Task: estimate the HSE06 ΔSCF on r2SCAN+rVV10 geometries result for an N atom (in C10H24MoN3; bonded to 2 C and Mo) of the adsorbed product of the step N-H* + Mo(NtBu)2(NMe2)2 → N-Mo(NtBu)2(NMe2)* + HNMe2 on Si₃N₄(0001) (β phase, NH₂: 6.0 nm⁻², NH: 6.0 nm⁻²) (adsorbate coverage of 0.67 per nm²) (remark: not checked against measurements; the product may have lower forms).
Answer: core-level N 1s binding-energy shift (relative to N bonded to 2 C and Mo in gaseous Mo(NtBu)2(NMe2)2) -0.77 eV

Q: What does PBEsol ΔSCF on r2SCAN+rVV10 geometries give for an N atom (in C6H19N2Si, which has no bond to the surface; bonded to 2 C and Si) of reacted SiMe2(NMe2)2 (turned into C6H19N2Si (with H from the slab, with no bond to the surface)) on O/TiN(111) (1 ML in bulk-continuation N sites, 1/3 of the O present as OH) (adsorbate coverage of 1.08 per nm²) (remark: not checked against measurements; an idealized termination; other products may be lower; the hole is probably overscreened in this small cell; a charge-transfer final state, so the main line may lie higher)?
A: The N 1s core-electron binding energy shift (ΔCEBE) from N attached to 2 C and one Si in an isolated SiMe2(NMe2)2 molecule after adding the work function of the surface without adsorbate is 0.50 eV.

Task: estimate the r2SCAN ΔSCF on r2SCAN+rVV10 geometries result for an N atom (bonded to 3 H, and to Si of the surface) of intact adsorbed NH3 on bare (010) surface of NiSi (space group Pnma, b < a and b < c) (adsorbate coverage of 0.89 per nm²) (remark: not checked against measurements; the thin slab distorts; the surface is metastable, as it has a lower form).
Answer: N 1s binding energy shift relative to N bonded to 3 H in gas-phase NH₃, with the work function of the adsorbate-free surface added 0.43 eV, initial-state N 1s binding energy shift (vs. N bound to 3 H in gaseous NH₃, work function of the adsorbate-free surface added) 3.99 eV and core-hole screening part of ΔE_B(N 1s) relative to N coordinated by 3 H in NH₃(g), with the adsorbate-free work function Φ added -3.56 eV

Q: What does HSE06 ΔSCF on r2SCAN geometries give for a substitutional N atom next to a H interstitial in cubic diamond (C) (charge 0, atom: N with 1 H at 1.30 Å and 3 C at 1.45 Å, part of the defect) (remark: such values missed their lab check)?
A: The N 1s XPS chemical shift vs. N on the C site (q = +1) is -3.93 eV.

Task: estimate the r2SCAN ΔSCF on r2SCAN+rVV10 geometries result for an N atom (in C7H12HfNO; bonded to 2 C and Hf) of the adsorbed product of the step O-Hf(C5H5)(NMe2)2* + H2O → O-Hf(C5H5)(NMe2)(OH)* + HNMe2 (earlier: HfCp(NMe2)3 binds at O-H and loses NMe2 as HNMe2) on α-cristobalite SiO2(101) with 4.9 single silanols per nm² (coverage 0.61 per nm²) (remark: not checked against measurements; the product may have lower forms).
Answer: N 1s BE shift with respect to N attached to 2 C and one Hf in the free CpHf(NMe2)3 molecule 0.50 eV, N 1s BE shift (initial-state only, vs. N bound to 2 C and Hf in CpHf(NMe2)3 gas) 0.98 eV and final-state term of ΔE_B(N 1s) relative to N bonded to 2 C and Hf in gaseous Hf(C5H5)(NMe2)3 -0.48 eV

Task: estimate the PBEsol ΔSCF on HSE06 geometries result for an N atom (bonded to 3 Si at 1.72 to 1.80 Å; 1.1 Å into the amorphous Si3N4 from the interface) in a stack of Si3N4 on GaN(1-100) (remark: atoms' shifts narrowly missed their lab check; one small model of the interface; includes this model's interface dipole).
Answer: N 1s CLS vs. mean BE inside GaN -0.83 eV, nitrogen 1s binding energy shift excluding final-state effects, measured from the average line inside the GaN -1.58 eV and final-state term of ΔE_B(N 1s) relative to the mean line in the GaN interior 0.75 eV

Q: What does HSE06 ΔSCF on r2SCAN+rVV10 geometries give for an N atom (bonded to 2 C and Si, and to Al of the surface) of intact adsorbed SiMe3(NMe2) on bare α-Al2O3(0001) (coverage 0.73 per nm²) (remark: not checked against measurements)?
A: The XPS chemical shift of N 1s with respect to N bonded to 2 C and one Si in gaseous (dimethylamino)trimethylsilane is 1.20 eV.

Q: What does r2SCAN ΔSCF on r2SCAN+rVV10 geometries give for an N atom (in C2H6N; bonded to 2 C, and to 2 Mo of the surface) of reacted Ta(NMe2)5 (split into C8H24N4Ta (on Mo and O) and C2H6N (on Mo)) on Mo(110), with half a layer of O in threefold hollows (2×1) (coverage 0.89 per nm²) (remark: not checked against measurements; other products may be lower)?
A: The shift in nitrogen 1s binding energy from the mean value for inequivalent nitrogen atoms bonded to 2 C and Ta in gaseous pentakis(dimethylamino)tantalum, after addition of the adsorbate-free surface's work function is 0.57 eV, the initial-state part of the N 1s shift (relative to N bonded to 2 C and Ta in gaseous Ta(NMe2)5, the mean over its unlike such atoms, after adding the adsorbate-free surface's work function) is 2.75 eV and the final-state (screening) part of the N 1s shift (relative to N bonded to 2 C and Ta in gaseous Ta(NMe2)5, the mean over its unlike such atoms, after adding the adsorbate-free surface's work function) is -2.18 eV.

Task: estimate the PBEsol ΔSCF on r2SCAN+rVV10 geometries result for a surface N atom (bonded to 4 Al; 2.4 Å below the surface's top heavy atom; one of 12 alike) of (3OH + H₂O)/AlN(0001) with one adsorbate on each top-layer Al (remark: its lab check passed, but had no case like this; the slab has an unscreened polarization field; the surface is metastable, as it has a lower form; the slab's own field lowers the top's lines by roughly 0.55 eV against the substrate's).
Answer: N 1s relative binding energy (substrate line set to zero) -0.15 eV

Q: What does r2SCAN ΔSCF give for a C substitutional on N in h-BN (space group P6₃/mmc, hexagonal) (at the measured lattice, charge -1, atom: N with 3 B at 1.42 to 1.47 Å, 2.5 Å from the defect) (remark: such values missed their lab check)?
A: The N 1s core-level shift (CLS) referenced to the ideal bulk crystal is -1.32 eV, the N 1s initial-state CLS vs. defect-free bulk is -1.25 eV and the core-hole screening component of the nitrogen 1s XPS chemical shift vs. the defect-free crystal is -0.07 eV.

Q: What does r2SCAN ΔSCF on r2SCAN+rVV10 geometries give for an N atom (bonded to 2 C and Si, and to Zn of the surface) of intact adsorbed SiH3(NMe2) on clean a-InGaZnO₄ slab (adsorbate coverage of 0.86 per nm²) (remark: not checked against measurements; one small patch, and a learned potential made the glass; at best metastable, as a reacted form is lower)?
A: The core-level N 1s binding-energy shift (relative to N bonded to 2 C and Si in gaseous SiH3(NMe2)) is 0.17 eV, the initial-state part of the N 1s shift (relative to N bonded to 2 C and Si in gaseous SiH3(NMe2)) is 1.92 eV and the final-state (screening) part of the N 1s shift (relative to N bonded to 2 C and Si in gaseous SiH3(NMe2)) is -1.75 eV.

Task: estimate the RPBE ΔSCF on r2SCAN+rVV10 geometries result for an N atom (bonded to 2 Si and 2 Ti of the surface) of adsorbed atomic N on clean C54-TiSi₂(001) (adsorbate coverage of 0.64 per nm²) (remark: not checked against measurements; the thin slab distorts; the surface is metastable, as it has a lower form).
Answer: N 1s binding energy shift relative to N bonded to 3 H in gas-phase NH₃, with the work function of the adsorbate-free surface added -5.11 eV